{"formula": "HfNb4C3NH", "sg": "Cm", "xc": "r2SCAN meta-GGA", "bulk modulus [GPa]": 262}